DFT results

| compound | case | theory | remark | solution energy (taking up bixbyite In2O3 and giving off monoclinic ZrO2) [eV per In] |
|---|---|---|---|---|
| a free-standing (100) film of 6 cation layers cut from polar orthorhombic (Pca21) ZrO2 | polar axis c, 1×2 cell, bare, doped with 2 In for Zr and 1 O vacancy per 51 Å² cell, dopants in the second cation layer | one-shot HSE06 on r2SCAN+rVV10 orbitals and geometries | not checked against measurements | 0.664 |